manganese metasilicate clinopyroxene by optB86b-vdW → local spin moment on Mn 4.07 μ_B
B20 manganese monosilicide by optB88-vdW → local spin moment on Mn 0.98 μ_B [measured: ordered moment = 0.4 μB (B20, for Mn, approximate, low-temperature helical phase)]
Mn3Al2Si3O12 in Ia-3d by B3LYP → local spin moment on Mn 4.35 μ_B
Cu2MnAl Heusler alloy in Fm-3m by optB88-vdW → local spin moment on Mn 3.34 μ_B [measured: ordered moment = 4 μB (Heusler, for Mn)]
tetragonal dimanganese antimonide by r2SCAN0 → local spin moment on Mn 4.69 μ_B [measured: ordered moment = 3.87 μB (Cu2Sb type, for Mn, M(II) site)]
beta-MnS in F-43m by vdW-DF2 → local spin moment on Mn 3.93 μ_B [measured: ordered moment = 5 μB (β, for Mn, 4.7 K)]
manganosite (manganese(II) oxide) by DFT (PBE) → local spin moment on Mn 4.05 μ_B [measured: ordered moment = 4.7 μB (rock-salt, for Mn)]
cubic Cs2KMnF6 by SCAN → local spin moment on Mn 3.24 μ_B